DFT results

Compound	Symmetry	System	Theory	Remark	Result
reaction Ru(dmbd)(CO)3* + O* → Ru(CO)3* + CH3C(CH2)C(CH2)(CH3)O* on Ru(0001) precovered with 5.0 O per nm²	-	1.59 nm² cell, dmbd: 2,3-dimethylbutadiene	harmonic transition-state theory on rev-vdW-DF2	this method missed its lab check on clean surfaces' barriers; only an estimate, as no saddle converged; may be too fast, as any rise to the separated fragments isn't counted	common logarithm of the rate constant of the forward reaction in s⁻¹ per site, at 200 °C and unit coverages -21.6; common logarithm of the rate constant of the forward reaction in s⁻¹ per site, at 300 °C and unit coverages -15.0; common logarithm of the rate constant of the forward reaction in s⁻¹ per site, at 400 °C and unit coverages -10.4
aqueous cleavage of the Si-O bond of Si(CH(CH3)2)(OH)2-OSiH3 (a cluster model of a low-k film or a silane's monolayer) by HF with H3O⁺	-	associative reaction path, 1 M etchant as a preformed complex, 3 added explicit waters	ωB97M-V/SMD//B3LYP-D4	this method missed its lab check; in ωB97M-V/SMD it lies below a neighboring minimum, so is no barrier from that side	TS4 Gibbs energy ΔG referenced to the separate reactants at 25 °C (Si–O bond rupture) 40.6 kJ mol⁻¹
Si	Fd3̄m	substitutional Sn on the Si site at the 90° Shockley partial dislocation, Burgers vector 1/6⟨112⟩, line along ⟨110⟩, glide plane (111), core structure: glide set, with the double-period reconstruction, one defect per 15.4 Å of line	HSE06 on r²SCAN geometries	the same calculation in r2SCAN missed its lab check	dislocation binding energy for a Fermi level 0.09 eV above the valence band maximum, positive if attractive 0.50 eV; dislocation binding energy for a Fermi level 0.97 eV above the valence band maximum, positive if attractive 0.50 eV
Al(Me-amd)I2* → AlI₂* + Me-amd* on Al/Ni-terminated NiAl(110)	-	Me-amd: N,N'-dimethylacetamidinate	rev-vdW-DF2	this method missed its lab check	transition-state energy relative to the adsorbed reactant 0.38 eV; energy of the activated complex relative to the reactant in the gas phase -1.37 eV